r2SCAN meta-GGA gives HfAu$_{2}$ (I4/mmm) an average volume per atom of 18.3 A^3/atom. rev-vdW-DF2 predicts that Sr2PtZn (R3m) has an average volume per atom of 32.3 A^3/atom. a fit to the RPA's screening (on r2SCAN's bands) gives BeCdSn$_{2}$P$_{4}$ (I$\bar{4}$) an inverse screening length μ of 1.22 Å⁻¹. r2SCAN meta-GGA predicts that the (110) surface of Nb (Im-3m) has a hydrogen adsorption energy calculated with the r²SCAN functional of -1.01 eV, an E$_{ads}$ of CO (r2SCAN) of -2.78 eV and a r²SCAN adsorption energy difference ΔE_H − ΔE_CO of 1.77 eV.